First-principles data

When a tetragonal Sc4Ni5Zn(110) slab [P4/mmm, #123] (t_film = 4.4 Å) is calculated with DFT-PBEsol, the surface formation energy is 1.36 J m-2. We ran PET-OMAD-S+D3(BJ) (machine-learned potential) on monoclinic Sr2SeI2 [C2/m, #12] and found that its incompressibility is 25 GPa. When hexagonal Ti4AlCN2 [P63/mmc, #194] is calculated with PET-MAD-S 1.6 (machine-learned potential), the incompressibility is 182 GPa. When a neutral V_Cl center in triclinic Ca2NiTe4O10Cl2 [P-1, #2] (periodic cell with 38 atoms) is calculated with r2SCAN+rVV10, the total magnetic moment per cell is 3 Bohr magnetons and the highest spin magnetic moment among all atomic sites is 1.646 Bohr magnetons. We ran DFT-PBEsol on monoclinic Mo2Mn2VCo [C2/m, #12] and found that its incompressibility is 283 GPa. We ran DFT-r2SCAN on orthorhombic ordered Ba2.5Sr0.5TaN3 [Amm2, #38] and found that its volume per atom is 22.8 Å3/atom. When a neutral Zn vacancy (site 1 of 3) in CaZn11 [I41/amd] (24-atom cell) is calculated with r2SCAN+D3(BJ)-ATM, the D(E) averaged from about 0.4 eV below to about 0.4 eV above E_F is 0.213 states/eV per atom. When a monoclinic La2NSeF(110) slab [C2/m, #12] (t_film = 7.6 Å) is calculated with HISS (remark: doubtful: it includes the strain energy of another functional's geometry), the surface formation energy is 1.09 J m-2.